{"compound": "Na4SeTl", "space_group": "#63", "method": "GGA-PBE", "ΔEf [eV atom⁻¹]": -0.56}
{"compound": "Cl2Cs2S2Zr", "space_group": "#139", "method": "r²SCAN", "mean atomic volume [A^3/atom]": 31.9}
{"compound": "AsCu3S4", "space_group": "#215", "method": "r2SCAN, from the optical spectrum", "plasma frequency ωp of the free electrons [eV]": 2.20}
{"compound": "AgCs4GaTe4", "space_group": "#23", "method": "r²SCAN", "net magnetization [μ_B/atom]": 0.00}